Computed values

| crystal | case | functional | remark | ⁴⁷Ti hyperfine matrix eigenvalue with the smallest absolute value [MHz] | intermediate-magnitude principal value of the ⁴⁷Ti hyperfine tensor [MHz] | principal titanium-47 hyperfine parameter of greatest magnitude [MHz] | core-polarization contribution to the ⁴⁷Ti isotropic hyperfine coupling [MHz] |
|---|---|---|---|---|---|---|---|
| rutile (TiO2) | point defect v_Ti, charge -3, spin 1/2, about C1 symmetry, nucleus: Ti with 6 O at 1.86 to 2.11 Å, 3.2 Å from the atom with the most spin | DFT-HSE06 | this charge is never the stable one | 0.39 | 0.73 | 0.90 | -0.08 |